Computed values

Calculations on the etch step (*O)SiF3 + H2O(g) → *OH + SiF3(OH)(g) (H2O breaking the last Si-O back bond; once the site has reacted with 2 HF) on hydroxylated α-cristobalite SiO$_{2}$(101) with 4.9 single silanols per nm² (1.63 nm² cell) with r2SCAN+rVV10 yield a length of the O–H bond formed in the reaction, in the product geometry of 0.97 angstrom.